Simulation summary

Q: What does B2GP-PLYP-D3(BJ)//ωB97X-D3(BJ) give for gaseous CdF (name: cadmium monofluoride) (remark: not checked against measurements)?
A: The vertical IP is 9.15 eV, the adiabatic ionization energy is 9.06 eV, the EA_v is 2.00 eV, the adiabatic electron affinity (AEA) is 2.16 eV and the anion VDE is 2.37 eV.

Q: What does B2GP-PLYP-D3(BJ)//ωB97X-D3(BJ) give for gaseous SbO2F (name: fluorodioxoantimony) (remark: not checked against measurements)?
A: The vertical IP is 12.11 eV, the adiabatic ionization energy is 11.61 eV, the EA_v is 1.99 eV, the adiabatic electron affinity (AEA) is 3.30 eV and the anion VDE is 4.60 eV.

Q: What does PBE0-D3(BJ)//ωB97X-D3(BJ) give for gaseous Ga(O2CH)3 (name: tris(formato)gallium) (remark: not checked against measurements)?
A: The vertical IP is 11.04 eV, the adiabatic IE with rearrangement upon ionization is 10.11 eV, the adiabatic EA with rearrangement of the anion is 1.06 eV and the vertical detachment energy (VDE) of the structurally rearranged anion is 3.53 eV.

Task: estimate the ωB97M-V//ωB97X-D3(BJ) result for gaseous MoO2(NEt2) (name: (diethylamido)dioxomolybdenum) (remark: not checked against measurements).
Answer: vertical IP 8.24 eV, adiabatic ionization energy 7.93 eV, EA_v 1.45 eV, adiabatic electron affinity (AEA) 1.63 eV and anion VDE 1.70 eV

Task: estimate the r²SCAN-D4//ωB97X-D3(BJ) result for gaseous Si(NHtBu) (name: (tert-butylamido)silicon) (remark: not checked against measurements).
Answer: vertical IP 6.54 eV and adiabatic ionization energy 6.38 eV

Task: estimate the B2GP-PLYP-D3(BJ)//ωB97X-D3(BJ) result for gaseous TiF4(PH3) (name: tetrafluoro(phosphine)titanium) (remark: not checked against measurements).
Answer: vertical IP 11.29 eV, adiabatic IP (cation fragments into a weakly bound complex) 9.59 eV, EA_v 0.46 eV, adiabatic electron affinity (anion is a weakly bound complex of fragments) 1.53 eV and vertical detachment energy (VDE) of the anion as a loosely bound fragment complex 2.76 eV

Task: estimate the r²SCAN-D4//ωB97X-D3(BJ) result for gaseous Te(iPr)2 (name: diisopropyltellurium) (remark: not checked against measurements).
Answer: vertical IP 7.38 eV and adiabatic ionization energy 7.32 eV

Task: estimate the ωB97M-V//ωB97X-D3(BJ) result for gaseous ZnMe(SiMe3) (name: methyl(trimethylsilyl)zinc) (remark: not checked against measurements).
Answer: vertical IP 8.30 eV and adiabatic ionization energy 7.73 eV

Q: What does CCSD(T)//ωB97X-D3(BJ) give for gaseous BH2(NH2) (name: aminoborane)?
A: The vertical IP is 11.37 eV.

Q: What does PBE0-D3(BJ)//ωB97X-D3(BJ) give for gaseous GeBr2I (name: dibromoiodogermyl radical) (remark: not checked against measurements)?
A: The vertical IP is 8.74 eV, the adiabatic ionization energy is 7.95 eV and the adiabatic electron affinity (AEA) is 3.71 eV.

Q: What does B2GP-PLYP-D3(BJ)//ωB97X-D3(BJ) give for gaseous CClI3 (name: chlorotriiodomethane)?
A: The vertical IP is 8.95 eV.

Task: estimate the ωB97M-V//ωB97X-D3(BJ) result for gaseous PbH2 (name: lead dihydride) (remark: not checked against measurements).
Answer: vertical IP 9.00 eV, adiabatic IP (cation fragments into a weakly bound complex) 6.72 eV, EA_v 0.94 eV, adiabatic electron affinity (AEA) 0.98 eV and anion VDE 0.98 eV

Task: estimate the r²SCAN-D4//ωB97X-D3(BJ) result for gaseous B(NMe2)2 (name: bis(dimethylamido)boron) (remark: not checked against measurements).
Answer: vertical IP 6.60 eV and adiabatic ionization energy 5.10 eV

Q: What does PBE0-D3(BJ)//ωB97X-D3(BJ) give for gaseous SiFI2 (name: fluorodiiodosilyl radical) (remark: not checked against measurements)?
A: The vertical IP is 8.54 eV, the EA_v is 2.08 eV, the adiabatic electron affinity (AEA) is 2.99 eV and the anion VDE is 3.51 eV.

Q: What does CCSD(T)//ωB97X-D3(BJ) give for gaseous IrFCl3 (name: trichlorofluoroiridium) (remark: not checked against measurements; includes a large, rough spin-orbit shift)?
A: The vertical IP is 10.80 eV.

Task: estimate the B2GP-PLYP-D3(BJ)//ωB97X-D3(BJ) result for gaseous YI2(OH) (name: hydroxodiiodoyttrium) (remark: not checked against measurements).
Answer: vertical IP 9.25 eV, adiabatic IE with rearrangement upon ionization 8.68 eV and adiabatic electron affinity (AEA) 1.27 eV

Task: estimate the CCSD(T)//ωB97X-D3(BJ) result for gaseous Os(OH)4 (name: tetrahydroxoosmium) (remark: not checked against measurements; a ground state's spin is unsure).
Answer: vertical IP 8.79 eV, adiabatic ionization energy 8.29 eV, EA_v 1.97 eV and adiabatic electron affinity (AEA) 2.52 eV

Q: What does CCSD(T)//ωB97X-D3(BJ) give for gaseous Cr(CO)3 (name: tricarbonylchromium) (remark: a ground state's spin is unsure)?
A: The vertical IP is 6.49 eV and the adiabatic ionization energy is 5.91 eV.

Q: What does CCSD(T)//ωB97X-D3(BJ) give for gaseous GeMeCl2 (name: dichloro(methyl)germanium) (remark: not checked against measurements)?
A: The vertical IP is 8.77 eV, the adiabatic ionization energy is 7.65 eV, the EA_v is 2.07 eV, the adiabatic electron affinity (AEA) is 2.91 eV and the anion VDE is 3.56 eV.

Task: estimate the B2GP-PLYP-D3(BJ)//ωB97X-D3(BJ) result for gaseous SnEt2 (name: diethyltin) (remark: not checked against measurements).
Answer: vertical IP 7.71 eV, adiabatic ionization energy 7.35 eV, EA_v 0.69 eV, adiabatic electron affinity (AEA) 0.79 eV and anion VDE 0.83 eV

Q: What does CCSD(T)//ωB97X-D3(BJ) give for gaseous NbOCl2 (name: dichlorooxoniobium) (remark: not checked against measurements)?
A: The vertical IP is 9.01 eV, the adiabatic ionization energy is 8.66 eV and the EA_v is 1.82 eV.

Task: estimate the r²SCAN-D4//ωB97X-D3(BJ) result for gaseous MoHCl4 (name: tetrachlorohydridomolybdenum) (remark: not checked against measurements).
Answer: vertical IP 8.53 eV, adiabatic IE with rearrangement upon ionization 8.28 eV, EA_v 2.60 eV, adiabatic electron affinity (AEA) 3.29 eV and anion VDE 3.58 eV

Q: What does PBE0-D3(BJ)//ωB97X-D3(BJ) give for gaseous ScCl3(NCMe) (name: (acetonitrile)trichloroscandium) (remark: not checked against measurements)?
A: The vertical IP is 10.10 eV, the adiabatic ionization energy is 9.56 eV, the EA_v is 0.46 eV, the adiabatic electron affinity (AEA) is 1.44 eV and the anion VDE is 2.96 eV.

Task: estimate the PBE0-D3(BJ)//ωB97X-D3(BJ) result for gaseous SiF2(NMe2) (name: (dimethylamido)difluorosilicon) (remark: not checked against measurements).
Answer: vertical IP 8.27 eV, adiabatic ionization energy 7.21 eV, EA_v 0.76 eV, adiabatic electron affinity (AEA) 1.64 eV and anion VDE 2.53 eV

Task: estimate the r²SCAN-D4//ωB97X-D3(BJ) result for gaseous ClF4 (name: chlorine tetrafluoride) (remark: not checked against measurements).
Answer: vertical IP 12.44 eV, adiabatic ionization energy 11.31 eV, EA_v 3.41 eV, adiabatic electron affinity (AEA) 5.09 eV and anion VDE 6.08 eV

Q: What does r²SCAN-D4//ωB97X-D3(BJ) give for gaseous SiF3(NMe2) (name: (dimethylamino)trifluorosilane) (remark: not checked against measurements)?
A: The vertical IP is 9.25 eV and the adiabatic ionization energy is 8.66 eV.

Task: estimate the B2GP-PLYP-D3(BJ)//ωB97X-D3(BJ) result for gaseous WOF4(NHMe2) (name: (dimethylamine)tetrafluorooxotungsten) (remark: not checked against measurements).
Answer: vertical IP 10.97 eV, adiabatic IP (cation fragments into a weakly bound complex) 9.12 eV, EA_v 1.02 eV, adiabatic electron affinity (AEA) 1.63 eV and anion VDE 2.22 eV

Task: estimate the r²SCAN-D4//ωB97X-D3(BJ) result for gaseous W(NH2) (name: amidotungsten) (remark: not checked against measurements; a ground state's spin is unsure).
Answer: vertical IP 6.49 eV, adiabatic ionization energy 6.48 eV, EA_v 0.61 eV and adiabatic electron affinity (AEA) 0.69 eV

Q: What does B2GP-PLYP-D3(BJ)//ωB97X-D3(BJ) give for gaseous Ru(dmae) (name: (2-dimethylaminoethoxo)ruthenium) (remark: not checked against measurements; a ground state's spin is unsure; spin-contaminated)?
A: The vertical IP is 5.68 eV, the adiabatic ionization energy is 5.61 eV and the adiabatic electron affinity (AEA) is 0.50 eV.

Q: What does PBE0-D3(BJ)//ωB97X-D3(BJ) give for gaseous Si(NMe2)3 (name: tris(dimethylamido)silicon) (remark: not checked against measurements)?
A: The vertical IP is 6.09 eV, the adiabatic ionization energy is 4.98 eV, the EA_v is -0.04 eV, the adiabatic electron affinity (AEA) is 0.90 eV and the anion VDE is 1.64 eV.

Q: What does ωB97M-V//ωB97X-D3(BJ) give for gaseous SnCl2(OiPr) (name: dichloro(isopropoxo)tin) (remark: not checked against measurements)?
A: The vertical IP is 9.07 eV, the EA_v is 2.93 eV, the adiabatic electron affinity (AEA) is 3.85 eV and the anion VDE is 4.46 eV.

Task: estimate the PBE0-D3(BJ)//ωB97X-D3(BJ) result for gaseous Ru(O2CH)3 (name: tris(formato)ruthenium) (remark: not checked against measurements).
Answer: vertical IP 9.02 eV, adiabatic ionization energy 8.81 eV, EA_v 1.82 eV, adiabatic electron affinity (AEA) 2.09 eV and anion VDE 2.40 eV